DFT results

1. gaseous W(OH), name: hydroxotungsten: PBE0-D3(BJ)//ωB97X-D3(BJ) (remark: not checked against measurements) vertical detachment energy of the anion 0.91 eV
2. gaseous Mn(CO)2, name: dicarbonylmanganese: B2GP-PLYP-D3(BJ)//ωB97X-D3(BJ) (remark: not checked against measurements; a ground state's spin is unsure; spin-contaminated) vertical detachment energy of the anion 0.37 eV
3. gaseous OsBr, name: osmium monobromide: B2GP-PLYP-D3(BJ)//ωB97X-D3(BJ) (remark: not checked against measurements) vertical detachment energy of the anion 2.39 eV
4. gaseous CoOBr2, name: dibromooxocobalt: CCSD(T)//ωB97X-D3(BJ) (remark: not checked against measurements; not a one-electron transition, so may not be a spectrum's first strong band) vertical detachment energy of the anion 5.15 eV
5. gaseous Ni(iPr-amd), name: (N,N'-diisopropylacetamidinato)nickel: ωB97M-V//ωB97X-D3(BJ) (remark: not checked against measurements; spin-contaminated; lacks the spin-orbit correction; not a one-electron transition, so may not be a spectrum's first strong band) VDE (rearranged anion) 1.38 eV
6. gaseous WI, name: tungsten monoiodide: PBE0-D3(BJ)//ωB97X-D3(BJ) (remark: not checked against measurements; includes a large, rough spin-orbit shift; a ground state's spin is unsure; probably a little low, as the bonds to iodine come out too short) vertical detachment energy of the anion 1.50 eV
7. gaseous ZrCl, name: zirconium monochloride: B2GP-PLYP-D3(BJ)//ωB97X-D3(BJ) (remark: not checked against measurements; spin-contaminated) vertical detachment energy of the anion 1.11 eV
8. gaseous Ni(CO)3(NCMe), name: (acetonitrile)tricarbonylnickel: ωB97M-V//ωB97X-D3(BJ) (remark: not checked against measurements) vertical detachment energy (VDE) of the anion as a loosely bound fragment complex 1.47 eV
9. gaseous ZrEt, name: ethylzirconium: PBE0-D3(BJ)//ωB97X-D3(BJ) (remark: not checked against measurements) vertical detachment energy of the anion 0.73 eV
10. gaseous ZnMeI, name: iodo(methyl)zinc: CCSD(T)//ωB97X-D3(BJ) (remark: not checked against measurements; probably a little low, as the bonds to iodine come out too short) vertical detachment energy of the anion 1.39 eV
11. gaseous IrOCl2, name: dichlorooxoiridium: B2GP-PLYP-D3(BJ)//ωB97X-D3(BJ) (remark: not checked against measurements; spin-contaminated) vertical detachment energy of the anion 3.31 eV
12. gaseous W(CO)(N2), name: carbonyl(dinitrogen)tungsten: PBE0-D3(BJ)//ωB97X-D3(BJ) (remark: not checked against measurements) vertical detachment energy of the anion 1.51 eV
13. gaseous Fe(CO)2, name: dicarbonyliron: r2SCAN-D4//ωB97X-D3(BJ) (remark: not checked against measurements; the double hybrid and the other functionals disagree; a ground state's spin is unsure; an electronic state is unsure) vertical detachment energy of the anion 0.99 eV
14. gaseous IrCp(CNMe), name: (cyclopentadienyl)(methyl isocyanide)iridium: B2GP-PLYP-D3(BJ)//ωB97X-D3(BJ) (remark: not checked against measurements) vertical detachment energy of the anion 1.83 eV
15. gaseous AsI2, name: arsenic diiodide: PBE0-D3(BJ)//ωB97X-D3(BJ) (remark: not checked against measurements; a ground state's spin is unsure; probably a little low, as the bonds to iodine come out too short) vertical detachment energy of the anion 2.00 eV
16. gaseous CH2NH2, name: aminomethyl radical: CCSD(T)//ωB97X-D3(BJ) (remark: not checked against measurements; the ion is at best metastable) vertical detachment energy of the anion 0.35 eV